Computed values

1. SiHCl3 adsorbed on Co/Si-terminated CoSi(100) precovered with 3.4 CO per nm², 1.17 nm² cell: optB88-vdW//rev-vdW-DF2 (remark: the same calculation in rev-vdW-DF2 missed its lab check on clean surfaces; an adsorbed state may be short-lived) chemisorption or physisorption energy (negative if bound) -1.50 eV
2. amorphous Ga-Zn oxide (Ga:Zn = 1:5), O atom (bonded to 1 Ga and 3 Zn at 1.86 to 2.14 Å), defect-free, quenched sample 6: r2SCAN with semicore states (remark: such values missed their lab check; a learned potential made the glass) C_Q (e²qQ/h) of ¹⁷O -1.61 MHz